{"formula": "bixbyite indium sesquioxide", "case": "In-site Ca (Ca_In), charge +1, spin 1, on the In site with 6 O at a mean 2.18 Å, about Ci symmetry", "xc": "DD-PBE0 on HSE06 geometries", "remark": "a lower, rearranged state exists", "net unpaired spin on all calcium atoms combined [electrons]": -0.01, "net unpaired spin on all indium atoms combined [electrons]": -0.06, "net unpaired spin on all oxygen atoms combined [electrons]": 2.06}